a-In–Ga–Zn–O with cation ratio In:Ga:Zn = 2:1:3, Zn atom (bonded to 4 O; 3.72 Å from the defect) at interstitial H (charge -1; as a hydroxyl; nearest metals Zn at 2.1 Å, Zn at 2.3 Å, Zn at 2.4 Å, In at 2.5 Å and In at 2.7 Å)
functional: DFT (r2SCAN)
remark: such values missed their lab check; a learned potential made the glass; the structure isn't a minimum in HSE06; metals trap two of the electrons, and in HSE06 such forms are almost never as stable as charge +1; includes a lasting rearrangement of the glass
quadrupole coupling C_Q of ⁶⁷Zn: 15.8 MHz
field-gradient asymmetry η: 0.79

a-In–Ga–Zn–O with cation ratio In:Ga:Zn = 1:1:2, Zn atom (bonded to 4 O; 3.82 Å from the defect) at an O vacancy with one H 2.4 Å away (charge -1; as H on metal; the missing O was bonded to 1 In, 1 Ga and 2 Zn; the metals nearest to the vacant site are Zn at 1.5 Å, Zn at 1.6 Å, In at 2.0 Å, Ga at 3.0 Å and Ga at 3.6 Å)
functional: LAK on r2SCAN geometries
remark: such values missed their lab check; a learned potential made the glass; it may ionize in a larger cell; metals trap two of the electrons, and in HSE06 such forms are almost never as stable as charge +1; includes a lasting rearrangement of the glass
quadrupole coupling C_Q of ⁶⁷Zn: -19.7 MHz

a-GaZnO (Ga:Zn = 1:5), Zn atom (bonded to 4 O at 1.91 to 2.09 Å), defect-free, melt-quenched sample 5
functional: r2SCAN with semicore states
remark: such values missed their lab check; a learned potential made the glass
quadrupole coupling C_Q of ⁶⁷Zn: -25.0 MHz

a-GaZnO (Ga:Zn = 2:1), Zn atom (with a share of the trapped electrons; neighbours O at 1.98, 2.05 and 2.15 Å; nearest metal Zn at 2.45 Å; 4.13 Å from the defect) at interstitial H (charge -1; as a hydroxyl; nearest metals Zn at 2.3 Å, Ga at 2.4 Å, Ga at 2.5 Å, Zn at 2.6 Å and Ga at 3.3 Å)
functional: HSE06 on r2SCAN geometries
remark: such values missed their lab check; a learned potential made the glass; it may ionize in a larger cell; metals trap two of the electrons
quadrupole coupling C_Q of ⁶⁷Zn: 18.9 MHz
field-gradient asymmetry η: 0.73

a-GaZnO (Ga:Zn = 1:1), Zn atom (bonded to 4 O; 3.73 Å from the defect) at an O vacancy holding one H (charge +1; as H on metal; the missing O was bonded to 1 Ga and 3 Zn; nearest metals Zn at 1.9 Å, Zn at 1.9 Å, Ga at 2.0 Å, Zn at 2.4 Å and Zn at 3.7 Å)
functional: DFT (r2SCAN)
remark: such values missed their lab check; a learned potential made the glass
quadrupole coupling C_Q of ⁶⁷Zn: -10.9 MHz
field-gradient asymmetry η: 0.15

a-InZnO (In:Zn = 1:3), Zn atom (bonded to 4 O; 2.44 Å from the defect) at two interstitial H from a split H2 (charge 0; as one H on metal and a hydroxyl; the metals nearest to either H are Zn at 1.6 Å, Zn at 2.3 Å, Zn at 2.4 Å, Zn at 2.4 Å and Zn at 2.6 Å)
functional: DFT (r2SCAN)
remark: such values missed their lab check; a learned potential made the glass
quadrupole coupling C_Q of ⁶⁷Zn: -13.9 MHz
field-gradient asymmetry η: 0.61

amorphous In-Ga-Zn oxide (In:Ga:Zn = 1:3:6), Zn atom (bonded to 4 O; 3.70 Å from the defect) at interstitial H (charge -1; as H on metal; nearest metals Zn at 1.6 Å, Zn at 1.7 Å, Zn at 2.8 Å, Zn at 2.8 Å and Ga at 2.9 Å)
functional: DFT (r2SCAN)
remark: such values missed their lab check; a learned potential made the glass; usually not the lowest form at this charge; includes a lasting rearrangement of the glass
quadrupole coupling C_Q of ⁶⁷Zn: -14.1 MHz
field-gradient asymmetry η: 0.65

a-InZnO (In:Zn = 1:2), Zn atom (bonded to 5 O at 2.09 to 2.27 Å), defect-free, melt-quenched sample 5
functional: r2SCAN with semicore states
remark: such values missed their lab check; a learned potential made the glass
quadrupole coupling C_Q of ⁶⁷Zn: 20.7 MHz